Simulation summary

a-InGaZnO (In:Ga:Zn = 4:2:3), 11 O atoms (those within 4 Å of the defect) at an O vacancy (charge +2; the missing O was bonded to 2 In, 1 Ga and 1 Zn; nearest metals Ga at 2.1 Å, In at 2.4 Å, In at 2.5 Å, Zn at 2.7 Å and In at 3.0 Å)
functional: DFT-r2SCAN
remark: not checked against measurements; a learned potential made the glass; without the cell's charged background, about 0.2 eV higher per unit of positive charge
average initial-state O 1s core-level binding energy shift relative to the same atoms in the defect-free structure: 0.37 eV